Simulation summary

| formula | symmetry | theory | result |
|---|---|---|---|
| CoIrO$_{6}$Pr | P312 | r²SCAN+U | mean electron mass 11.00 m_e |
| C$_{16}$H$_{16}$Cl$_{2}$N$_{4}$O$_{6}$ | P$\bar{1}$ | r²SCAN+rVV10 | energy of formation -0.4 eV/atom |
| CrHfO$_{6}$V | P4$_{2}$nm | r²SCAN+U | energy of formation -2.8 eV/atom |
| ordered YMg$_{0.5}$Zn$_{1.5}$ | P$\bar{3}$m1 | r2SCAN meta-GGA | unscreened plasma energy of free electrons 3.21 eV; least unscreened plasma energy over polarisations 3.02 eV; lowest plasmon 12.90 eV; sunlight absorbed by an opaque piece 41 %; daylight through a 10 nm film 25 %; width of hyperbolic range 0.00 eV |
| Cu3Au-type CrPt$_{3}$ | - | r2SCAN meta-GGA | reflectance (450 nm) 59 %; reflectance (550 nm) 67 %; reflectance (633 nm) 68 %; reflectance (650 nm) 70 % |
| Au$_{2}$Ba$_{3}$Sr$_{4}$ | C2/m | r2SCAN meta-GGA | energy of formation -0.4 eV/atom |
| PaPuSe$_{4}$Th$_{2}$ | P2/m | r²SCAN+rVV10 | theoretical band gap with spin-orbit coupling 0.00 eV |
| Ca$_{2}$InLiO$_{4}$ | P2/m | r2SCAN meta-GGA | nearest neighbours (In–O) 2.15 Å; nearest neighbours (Li–O) 2.19 Å; nearest neighbours (Ca–O) 2.31 Å |
| C$_{24}$H$_{22}$N$_{8}$O$_{8}$Zn | P$\bar{1}$ | r²SCAN+rVV10 | energy of formation -0.2 eV/atom |
| Mo$_{3}$Si$_{4}$Ti$_{2}$ | P2$_{1}$/c | r2SCAN meta-GGA | mean Bader charge (Ti) 1.36 e; mean Bader charge (Mo) 0.12 e; mean Bader charge (Si) -0.77 e |
| Cu5MgCl12 | C2/m | r²SCAN+U+rVV10 | mean Bader basin volume (Cu) 10.8 Å³; mean Bader basin volume (Mg) 5.4 Å³; mean Bader basin volume (Cl) 26.8 Å³ |
| CoPSb | Pbca | r2SCAN meta-GGA | hole mass (along b) 0.32 m_e; hole mass (along c) 0.55 m_e; hole mass (along a) 0.55 m_e |
| BaZnSe2 | P42/m | r²SCAN+rVV10 | electron mass (in the ab plane) 0.34 m_e; electron mass (along c) 0.35 m_e |
| GaNiPdPt | F$\bar{4}$3m | r2SCAN meta-GGA | reflectance (450 nm) 53 %; reflectance (550 nm) 45 %; reflectance (633 nm) 47 %; reflectance (650 nm) 49 % |
| MoSe$_{6}$V$_{2}$ | C2/m | HSE06 hybrid DFT | sizes of the largest moments within atomic spheres (V) 1.19 μB |
| ordered Hf$_{0.5}$Zr$_{0.5}$Zn | P4/mmm | r2SCAN meta-GGA | plasma frequency 2.29 eV; rms Fermi velocity 4.33 ×10⁵ m/s; resistivity times mean free path 41.7 ×10⁻¹⁶ Ω m²; lowest plasma frequency 2.27 eV; highest plasma frequency 2.35 eV; resistivity times mean free path along best axis 40.1 ×10⁻¹⁶ Ω m² |